Calculated properties

A Zn atom (neighbours O at 1.93, 1.97, 1.98 and 2.13 Å; nearest metal Zn at 2.78 Å; 2.7 Å from the defect) at interstitial H (charge +1; as a hydroxyl; nearest metals Zn at 2.5 Å, Zn at 2.5 Å, Zn at 2.7 Å, Zn at 2.7 Å and In at 2.8 Å) in amorphous In-Zn-O with In:Zn = 1:2 was studied in DFT-r2SCAN (remark: not checked against measurements; a learned potential made the glass; without the cell's charged background, about 0.2 eV higher per unit of positive charge; with the core hole its sign may differ), where its initial-state ΔBE(Zn 1s) vs. the Zn mean in the defect-free film equals 0.26 eV and its Zn 1s binding energy shift in the initial-state approximation, relative to the same atom without the defect equals 0.38 eV.
A Zn atom (bonded to 3 O and 1 H; to 4 O without the defect; 1.68 Å from the defect) at interstitial H (charge -1; as H on metal; nearest metals Zn at 1.7 Å, Zn at 1.7 Å, Zn at 2.6 Å, In at 2.6 Å and In at 3.3 Å) in amorphous In-Zn oxide (In:Zn = 1:5) was studied in DFT-r2SCAN (remark: not checked against measurements; a learned potential made the glass; usually not the lowest form at this charge; without the cell's charged background, about 0.2 eV higher per unit of positive charge; with the core hole its sign may differ), where its initial-state ΔBE(Zn 1s) vs. the Zn mean in the defect-free film equals 0.58 eV and its Zn 1s binding energy shift in the initial-state approximation, relative to the same atom without the defect equals 0.53 eV.
Within DFT-r2SCAN, a Zn atom (bonded to 4 O; 3.79 Å from the defect) at an O vacancy holding one H (charge +1; as H on metal; the missing O was bonded to 1 In and 3 Zn; nearest metals Zn at 2.0 Å, Zn at 2.1 Å, In at 2.4 Å, Zn at 2.8 Å and Zn at 3.4 Å) in amorphous In-Zn oxide (In:Zn = 1:3) (remark: not checked against measurements; a learned potential made the glass; without the cell's charged background, about 0.2 eV higher per unit of positive charge; with the core hole its sign may differ) is found to have an initial-state ΔBE(Zn 1s) vs. the Zn mean in the defect-free film of -0.19 eV and a Zn 1s binding energy shift in the initial-state approximation, relative to the same atom without the defect of 0.11 eV.
Within DFT-r2SCAN, a Zn atom (bonded to 4 O; 3.45 Å from the defect) at interstitial H (charge -1; as H on metal; nearest metals Zn at 1.7 Å, Zn at 1.7 Å, Zn at 2.2 Å, Zn at 2.8 Å and Zn at 3.4 Å) in amorphous Ga-Zn oxide (Ga:Zn = 1:5) (remark: not checked against measurements; a learned potential made the glass; usually not the lowest form at this charge; without the cell's charged background, about 0.2 eV higher per unit of positive charge; with the core hole its sign may differ) is found to have an initial-state ΔBE(Zn 1s) vs. the Zn mean in the defect-free film of -0.44 eV and a Zn 1s binding energy shift in the initial-state approximation, relative to the same atom without the defect of -0.27 eV.
Within DFT-r2SCAN, a Zn atom (bonded to 4 O; 3.27 Å from the defect) at an O vacancy (charge +2; the missing O was bonded to 2 Ga and 1 Zn; nearest metals Zn at 2.4 Å, Ga at 2.5 Å, Ga at 2.8 Å, Ga at 2.9 Å and Zn at 3.3 Å) in amorphous Ga-Zn-O with Ga:Zn = 2:1 (remark: not checked against measurements; a learned potential made the glass; without the cell's charged background, about 0.2 eV higher per unit of positive charge; with the core hole its sign may differ) is found to have an initial-state ΔBE(Zn 1s) vs. the Zn mean in the defect-free film of -0.36 eV and a Zn 1s binding energy shift in the initial-state approximation, relative to the same atom without the defect of -0.09 eV.
Within DFT-r2SCAN, a Zn atom (bonded to 4 O; to 5 O without the defect; 3.42 Å from the defect) at an O vacancy holding two H (charge 0; as one H on metal and a hydroxyl; the missing O was bonded to 3 In; nearest metals In at 2.0 Å, In at 2.2 Å, In at 2.3 Å, Zn at 3.0 Å and In at 3.2 Å) in am-InGaZnO$_{4}$ (remark: not checked against measurements; a learned potential made the glass; includes a lasting rearrangement of the glass; with the core hole its sign may differ) is found to have an initial-state ΔBE(Zn 1s) vs. the Zn mean in the defect-free film of 0.07 eV and a Zn 1s binding energy shift in the initial-state approximation, relative to the same atom without the defect of 0.35 eV.
Within DFT-r2SCAN, a Zn atom (bonded to 4 O; 2.44 Å from the defect) at an O vacancy holding one H (charge -1; as H on metal; the missing O was bonded to 1 Ga and 2 Zn; nearest metals Zn at 1.5 Å, Ga at 1.6 Å, Zn at 1.9 Å, Ga at 3.2 Å and Zn at 3.2 Å) in amorphous Ga-Zn-O with Ga:Zn = 1:2 (remark: not checked against measurements; a learned potential made the glass; metals trap two of the electrons, and in HSE06 such forms are almost never as stable as charge +1; without the cell's charged background, about 0.2 eV higher per unit of positive charge; with the core hole its sign may differ) is found to have an initial-state ΔBE(Zn 1s) vs. the Zn mean in the defect-free film of -0.05 eV and a Zn 1s binding energy shift in the initial-state approximation, relative to the same atom without the defect of -0.13 eV.
Within DFT-r2SCAN, a Zn atom (bonded to 4 O; 3.43 Å from the defect) at an O vacancy (charge 0; the missing O was bonded to 2 In and 2 Zn; nearest metals Zn at 1.6 Å, In at 1.9 Å, In at 2.4 Å, Zn at 2.6 Å and Ga at 3.3 Å) in amorphous In-Ga-Zn-O (In:Ga:Zn = 1:1:2) (remark: not checked against measurements; a learned potential made the glass; with the core hole its sign may differ) is found to have an initial-state ΔBE(Zn 1s) vs. the Zn mean in the defect-free film of -0.05 eV and a Zn 1s binding energy shift in the initial-state approximation, relative to the same atom without the defect of 0.02 eV.